{"compound": "Pb7S3Se4", "space_group": "C2/m", "method": "r²SCAN", "remark": "doubtful", "harmonic mean of the directional hole effective masses [m_e]": 0.145}
{"compound": "Au4In4Te3Se5", "space_group": "P1", "method": "LDA", "harmonic mean of the directional hole effective masses [m_e]": 0.536}
{"compound": "SnGe3Se3Te", "space_group": "R3m", "method": "BEEF-vdW", "harmonic mean of the directional hole effective masses [m_e]": 0.374}
{"compound": "AuAsO4", "space_group": "I-4", "method": "TASK", "remark": "doubtful", "harmonic mean of the directional hole effective masses [m_e]": 4.056}
{"compound": "PbCdSn2S4", "space_group": "Pm", "system": "2D sheet, layer number N = 1", "method": "r²SCAN+rVV10", "harmonic mean of the directional hole effective masses [m_e]": 0.350}
{"compound": "Ag2ZnGeS4", "space_group": "Pmn21", "method": "GGA-PBEsol", "harmonic mean of the directional hole effective masses [m_e]": 0.358, "GH [GPa]": 21.54, "Young's modulus E in the Hill approximation [GPa]": 58.48, "VRH Poisson's ratio": 0.357, "polycrystalline longitudinal elastic wave velocity vl [km/s]": 4.496}
{"compound": "Sn3S2Se4", "space_group": "C2/m", "method": "rev-vdW-DF2", "harmonic mean of the directional hole effective masses [m_e]": 0.621}
{"compound": "BaSrCuAsO", "space_group": "Pm", "method": "GGA-PBEsol", "harmonic mean of the directional hole effective masses [m_e]": 0.313, "GH [GPa]": 32.66, "Young's modulus E in the Hill approximation [GPa]": 82.64, "maximum phonon frequency at Γ (simulation cell) [cm-1]": 426.9, "mixing energy relative to Ba2CuAsO and Sr2CuAsO in the P21/m structure [meV atom⁻¹]": 9.435, "VRH Poisson's ratio": 0.265}
{"compound": "HfSnGeSiO8", "space_group": "Imm2", "method": "WC", "harmonic mean of the directional hole effective masses [m_e]": 1.585}
{"compound": "ScAl3Se4Te2", "space_group": "C2", "method": "rVV10", "harmonic mean of the directional hole effective masses [m_e]": 0.330}
{"compound": "Al4ZrSiO10", "space_group": "Amm2", "method": "mBJ", "remark": "doubtful", "harmonic mean of the directional hole effective masses [m_e]": 1.512}
{"compound": "CdZn5Se4TeS", "space_group": "P3", "method": "GGA-PBEsol", "harmonic mean of the directional hole effective masses [m_e]": 0.269, "GH [GPa]": 25.40, "Young's modulus E in the Hill approximation [GPa]": 67.03, "maximum phonon frequency at Γ (simulation cell) [cm-1]": 295.7, "mixing energy relative to CdZn5Se4Te2 and CdZn5Se4S2 in the P31m structure [meV atom⁻¹]": -2.327, "VRH Poisson's ratio": 0.319}
{"compound": "Cd4ZnS4Se", "space_group": "R3m", "method": "r²SCAN", "harmonic mean of the directional hole effective masses [m_e]": 0.354}
{"compound": "SrLu2F8", "space_group": "C2/m", "method": "LDA", "harmonic mean of the directional hole effective masses [m_e]": 3.611}
{"compound": "Si3Ge2Sn", "space_group": "Cm", "method": "rSCAN", "harmonic mean of the directional hole effective masses [m_e]": 0.145}
{"compound": "MgCdHg2Se4", "space_group": "P-1", "method": "r²SCAN", "harmonic mean of the directional hole effective masses [m_e]": 0.649}
{"compound": "Hf5Zr3N8O4", "space_group": "Imm2", "method": "GGA-PBEsol", "remark": "doubtful: it relaxed to a cell whose proportions differ from the given one's by over 8%", "harmonic mean of the directional hole effective masses [m_e]": 0.558, "GH [GPa]": 41.46, "Young's modulus E in the Hill approximation [GPa]": 114.6, "maximum phonon frequency at Γ (simulation cell) [cm-1]": 854.9, "mixing energy relative to Hf2N2O and Zr2N2O in the I4/mmm structure [meV atom⁻¹]": 0.586, "VRH Poisson's ratio": 0.382}
{"compound": "Ba2SrS3", "space_group": "P-3m1", "method": "r²SCAN", "harmonic mean of the directional hole effective masses [m_e]": 0.610}
{"compound": "Li4Si2Se5S", "space_group": "Cm", "method": "HSE", "harmonic mean of the directional hole effective masses [m_e]": 1.006}
{"compound": "SnPb3Se2Te2", "space_group": "Fmm2", "method": "r²SCAN", "remark": "doubtful: the gap is so narrow that the bands may be inverted", "harmonic mean of the directional hole effective masses [m_e]": 0.143}
{"compound": "Zr4S7Se", "space_group": "Cm", "method": "r²SCAN", "harmonic mean of the directional hole effective masses [m_e]": 0.850}
{"compound": "Mg2HgSe3", "space_group": "Cc", "method": "MVS", "remark": "doubtful", "harmonic mean of the directional hole effective masses [m_e]": 0.529}
{"compound": "Ca2AlGaO5", "space_group": "P1", "method": "N12", "remark": "doubtful", "harmonic mean of the directional hole effective masses [m_e]": 1.377}
{"compound": "YScCSe", "space_group": "R3m", "method": "EV93", "remark": "doubtful: the gap is so narrow that the bands may be inverted", "harmonic mean of the directional hole effective masses [m_e]": 0.467}